[RPBE on r2SCAN geometries] hexagonal TaN (P-6m2), solute Os atoms, rich limits set by the pure elements or spontaneous vacancies, ignoring other compounds (remark: the same calculation in r2SCAN missed its lab check; may not be converged with the cell's size; this route is in doubt): activation energy for N-vacancy-mediated diffusion at equilibrium under Ta-rich conditions, referenced to the most stable site = 8.02 eV, equilibrium activation energy Q for diffusion via N vacancies in the N-rich limit, measured from its lowest-energy site = 13.69 eV
[optB86b-vdW on r2SCAN geometries] hexagonal VN (P-6m2), solute Mn atoms, rich limits set by the pure elements or spontaneous vacancies, ignoring other compounds (remark: the same calculation in r2SCAN missed its lab check; this route is in doubt): activation energy for N-vacancy-mediated diffusion at equilibrium under V-rich conditions, referenced to the most stable site = 6.28 eV, equilibrium activation energy Q for diffusion via N vacancies in the N-rich limit, measured from its lowest-energy site = 14.49 eV